{"formula": "SrLu2Se4", "sg": "Pnma", "xc": "DFT-r2SCAN", "shear modulus [GPa]": 33, "Young's modulus [GPa]": 83}
{"formula": "La2C2Se", "sg": "C2/c", "xc": "DFT-PBEsol", "D_calc [g/cm^3]": 6.02, "ΔE vs. competing phases [meV atom⁻¹]": -12, "density of states at the Fermi level [per eV per atom]": 0.31}
{"formula": "NiPtAl2", "sg": "P4/mmm", "xc": "DFT-r2SCAN", "B_0 [GPa]": 190}
{"formula": "K2CuTaSe4(013) slab", "sg": "Fddd", "xc": "DFT-r2SCAN", "E_surf [J/m²]": 0.19}